Calculated properties

formula; system; functional; distance from the Si atom to its nearest neighbour, Sb (charge -1) [Å]; displacement of the Si atom from the lattice site (charge -1) [Å]
B3 AlSb; Si-on-Al substitution; DD-RSH-CAM; 2.64; 1.72